BaCaS₂ in #194
functional: r²SCAN+rVV10
density of states effective mass for electrons: 1.4 mₑ
Nc at 300 K: 4.1e+19 cm⁻³
energy separation to the next conduction band: 0.64 eV
hole eff. mass: 0.60 mₑ
hole DOS mass mdh: 0.71 mₑ
valence band effective density of states Nv at 300 K: 1.5e+19 cm⁻³

Cs₂MoO₂S₂ in #14
functional: r²SCAN+rVV10
density of states effective mass for electrons: 5.7 mₑ
Nc at 300 K: 3.4e+20 cm⁻³
energy separation to the next conduction band: 0.00 eV
hole eff. mass: 5.3 mₑ
hole DOS mass mdh: 5.9 mₑ
valence band effective density of states Nv at 300 K: 3.6e+20 cm⁻³

TlUCl4 in C2/c
functional: r²SCAN+U
density of states effective mass for electrons: 3.0 mₑ
Nc at 300 K: 1.3e+20 cm⁻³
CB1–CB2 separation within the CBM spin channel: 1.30 eV
energy separation to the opposite-spin conduction band minimum: 1.12 eV
hole eff. mass: 0.50 mₑ
hole DOS mass mdh: 2.0 mₑ

C₂O₅F₂ in #92
functional: r²SCAN+rVV10
density of states effective mass for electrons: 9.5 mₑ
Nc at 300 K: 7.4e+20 cm⁻³
energy separation to the next conduction band: 0.00 eV
hole eff. mass: 14 mₑ
hole DOS mass mdh: 19 mₑ
valence band effective density of states Nv at 300 K: 2.1e+21 cm⁻³